Calculated properties

PBEsol gives InAsO4 (C2221) (remark: doubtful: it relaxed to a cell whose proportions differ from the given one's by over 8%) a polycrystalline shear wave velocity of 1.379 km/s and a ΘD (elastic) of 186.4 K.

PET-OMAD-S (machine-learned potential) gives MgZr6Al (Amm2) a polycrystalline shear wave velocity of 2.504 km/s and a ΘD (elastic) of 302.4 K.

MACE-MPA-0 (machine-learned potential) gives CuAlTe2 (Ama2) a polycrystalline shear wave velocity of 1.978 km/s and a ΘD (elastic) of 216.5 K. In experiments on CuAlTe2 (chalcopyrite, I-42d), the Debye temperature is 303 K.

PBEsol gives orthorhombic Cs2Ca2H2Cl3F (Cmme, orthorhombic) a polycrystalline shear wave velocity of 2.352 km/s and a ΘD (elastic) of 266.1 K.